We ran r²SCAN on indium on the hafnium site near the interface of a-HfO₂ on a-In₂O₃ (1.3 Å into the amorphous HfO2 from interface 1, at a site bonded to 6 O) (remark: one site in one model; a metastable level in HSE06; involves a charge at which the stack's own anions bond to each other; not converged with the cell's size; the same calculation in HSE06 missed its lab check) and found that its trap energy ET − EV for the +1/0 transition, with respect to the a-In₂O₃ valence band is 1.00 eV.